According to HSE06 hybrid DFT, MnV10 (space group C2/m, #12) has a calculated band-gap energy of 0.00 eV.
According to r²SCAN+rVV10, BaF6Ni (space group R-3m, #166) has a formation energy per atom of -2.82 eV atom⁻¹.
At the HISS level, NbPd6Zn (space group P4/mmm, #123) shows a cell volume per atom of 14.9 Å^3/atom.
According to PBE0-1/3, Bi substituting for Zn in Ba2ZnO3 (space group C2/c) (1 in 4) (remark: doubtful) has a calculated maximum gap around the Fermi energy of 2.479 eV.